SrPtAl2 in Cmcm, (001) surface, ending in Al over SrPt / DFT-r2SCAN / workfunction 3.8 eV
CaSiN2 in Pbca, Ca vacancy, site 8c at 0.24 0.51 0.57, in the growth that favours it most / r2SCAN with HSE06 band edges / formation energy at the VBM for charge state +2 3.18 eV / formation energy at the VBM for charge state -1 3.88 eV / formation energy at the VBM for charge state -2 4.71 eV
CaAl2Si2-type Mg2BaAs2 in P-3m1, No. 164, arsenic interstitial, growth conditions giving the lowest defect formation energy / r2SCAN+rVV10 with HSE06 band edges (remark: further charges may be stable) / formation energy (EF = Eg/2) 2.37 eV
brookite (titania), (021)-oriented surface, terminated by 2 O, with Ti2O beneath / DFT-r2SCAN / surface energy per unit area 1.0 J m⁻² [measured: TiO2 (brookite, Pbca): mean surface energy = 1 J/m² (calorimetry)]
orthorhombic SnLa2S5(010) surface in Pbam, No. 55, terminated by a half layer of SnS, with S beneath / DFT-r2SCAN / computed E_gap at the surface 0.20 eV
monoclinic ZrSrBr6 in C2/m, No. 12 / DFT-HSE06 / computed monolayer energy gap 3.82 eV
Al1.875Lu0.125O3 in R-3c, No. 167, random-alloy phase / DFT-HSE06 / computed E_gap 7.6 eV
tetragonal Pd5RhBa8 in I-4, No. 82, neutral rhodium vacancy, Rh-rich conditions / DFT-r2SCAN / energy of formation 0.1 eV
Ba2ZnGe2OS6 in P-421m, (201) surface, ending in S over S, S and Ge / DFT-r2SCAN / ESS − EV (filled surface states) 0.94 eV / tensile surface stress τ averaged over in-plane directions 0.2 N/m
Ti2Ru3As2 in R3m, Si on As's site, site 3a at 0 0 0.25 / r2SCAN with HSE06 band edges / acceptor ionization energy (0/−1) 0.00 eV / (0/−1) thermodynamic transition level below the conduction band edge 0.89 eV
ZnTe in P63mc, interstitial Te / r2SCAN+rVV10 with HSE06 band edges / unpaired-electron count n_unp at a net charge of +2 0.00 / unpaired-electron count n_unp at a net charge of +1 1 / unpaired-electron count n_unp at a net charge of 0 0.00 / unpaired-electron count n_unp at a net charge of -2 0.00
cubic Ba4NaSb3O12(310) surface in Im-3m, No. 229, terminated by O (out of 3 O), with O beneath / DFT-r2SCAN / workfunction 5.2 eV
monoclinic Bi4SeS5 in C2/m, No. 12, selenium vacancy, growth conditions giving the lowest defect formation energy / r2SCAN+rVV10 with HSE06 band edges (remark: further charges may be stable) / formation energy at the VBM for charge state +2 -0.13 eV / formation energy at the VBM for charge state +1 0.59 eV / formation energy at the VBM for charge state 0 0.65 eV
hexagonal Ca3SbBO3 in P63/mmc, No. 194, lithium atom occupying a calcium lattice site, crystallographic site 4f, x/a = 1/3, y/b = 2/3, z/c = 0.61 / r2SCAN with HSE06 band edges (remark: further charges may be stable) / unpaired-electron count n_unp at a net charge of 0 1 / unpaired-electron count n_unp at a net charge of -1 0.00
triclinic C11H10Cu2I2N2S in P-1, No. 2, oxygen atom occupying a nitrogen lattice site, Wyckoff site 2i, x = 0.13, y = 0.42, z = 0.38 / DFT-HSE06 / (+1/0) thermodynamic transition level above the valence band edge 0.91 eV / donor ionization energy (+1/0) 1.86 eV
trigonal Mg2SeS(11-20) surface in P3m1, No. 156, Mg2SeS-terminated, with Mg2SeS beneath, from the bulk band edges / DFT-HSE06 / valence band maximum below the vacuum level 6.9 eV
orthorhombic Ir2LaSi(010) surface in Cmcm, No. 63, Ir-terminated, with La beneath / DFT-r2SCAN / Δz of surface Ir (positive away from the slab center) -0.18 Å
monoclinic Al4BaO7(110) surface in C2/c, No. 15, AlO-terminated, with O beneath / DFT-r2SCAN / ESS − EV (filled surface states) 0.29 eV / energy of the lowest unoccupied surface state below the CBM 0.51 eV / tensile surface stress τ averaged over in-plane directions 0.5 N/m
MnP-type nickel germanide, dilute Ga impurity / DFT-r2SCAN (remark: it replaces Ge) / solution energy at the solubility limit 0.05 eV / volume change of the host lattice -0.8 Å³ per solute atom
pyrochlore bismuth pyrostannate(100) surface in Fd-3m, No. 227, terminated by a half layer of Bi2Sn2, with O beneath, from the bulk band edges / DFT-HSE06 / valence band maximum below the vacuum level 6.0 eV
rhombohedral YRbO2 in R-3m, No. 166, yttrium-on-rubidium antisite defect / DD-RSH-CAM (remark: further charges may be stable) / (+2/+1) thermodynamic transition level above the valence band edge 5.80 eV / (+2/+1) thermodynamic transition level below the conduction band edge 1.01 eV / (+1/0) thermodynamic transition level above the valence band edge 5.98 eV / donor ionization energy (+1/0) 0.82 eV
hexagonal NiFeP in P-62m, No. 189, neutral iron vacancy, Fe-rich conditions / DFT-r2SCAN / energy of formation 0.1 eV
tetragonal Al2TeSe2 in I41md, No. 109, fluorine atom occupying a tellurium lattice site / r2SCAN+rVV10 with HSE06 band edges / emission FWHM at room temperature for electron capture in charge state +1 0.55 eV
C16H20CoN14S2 in P-1, (010) surface, ending in H (out of 3 H) over 2 H (out of H2N2), C (out of CH), C, H (out of CH), 2 N (out of H2N2), 2 H (out of 3 H) and CHN, from the bulk band edges / DFT-HSE06 / electron affinity χ 1.2 eV
Mo0.85Hf0.15Se2 in R3m, No. 160, random-alloy phase / r2SCAN+rVV10 / volume per atom 21 Å^3/atom
GaAl4Sb5 in Imm2, Sb on Al's site, site 4d at 0 0.4 0.0 / r2SCAN+rVV10 with HSE06 band edges / (−1/−2) thermodynamic transition level above the valence band edge 1.59 eV / (−1/−2) thermodynamic transition level below the conduction band edge 0.01 eV
tetragonal PtLa2O2(001) surface in I4/mmm, No. 139, terminated by a half layer of Pt, with La beneath, from the bulk band edges / DFT-HSE06 / electron affinity χ 3.5 eV
orthorhombic GaCuSeS in I212121, No. 24, praseodymium atom occupying a copper lattice site / DFT-HSE06 (remark: further charges may be stable; 4f levels left out) / (+2/0) thermodynamic transition level above the valence band edge 1.28 eV / (+2/0) thermodynamic transition level below the conduction band edge 0.46 eV
monoclinic Nb2Bi5O12(10-1) surface in C2/m, No. 12, O-terminated, with O and Bi beneath, from the bulk band edges / DFT-HSE06 / valence band maximum below the vacuum level 3.9 eV
C9H8MnO6 in P21, (001) surface, ending in 2 H (out of C2H3) over 2 C (out of C2H), CH, C, H (out of C2H), C2H (out of C2H3) and CHO, from the bulk band edges / r2SCAN+rVV10 / valence band maximum below the vacuum level 4.1 eV
orthorhombic MoWZr(011) surface in Imma, No. 74, WMo2-terminated, with Zr beneath / DFT-r2SCAN / workfunction 4.7 eV
GaGeTe in R-3m, self-trapped hole / r2SCAN+rVV10 (remark: no self-trapped carrier was found) / trapping energy E_trap 0.00 eV